With HSE06 ΔSCF on r2SCAN+rVV10 geometries, we obtain for an S atom (in a molecule with no bond to the surface; bonded to 3 O and C) of intact adsorbed MeSO3H on amorphous HfO2 surface at a coverage of 6.7 OH per nm² (θ = 0.84 nm⁻²) (remark: its lab check passed, but had no case like this; one small patch, and a learned potential made the glass; at best metastable, as a reacted form is lower) a S 2p3/2 core ionization energy (relative to the vacuum level of the surface with no adsorbate, calibrated using one experimental peak) of 173.50 eV. Calculations on an S atom (bonded to H and C, and to Si of the surface) of intact adsorbed EtSH on Si(111)-2×2 with adatoms plus rest atoms, clean (θ = 0.65 nm⁻²) with r2SCAN ΔSCF on r2SCAN+rVV10 geometries (remark: its lab check passed, but had no case like this; the real surface's full reconstruction is left out; at best metastable, as a reacted form is lower; less sure, as electrons probably drifted into a level that the hole pulls down) yield a S 2p3/2 core ionization energy (relative to the vacuum level of the surface with no adsorbate, calibrated using one experimental peak) of 169.45 eV.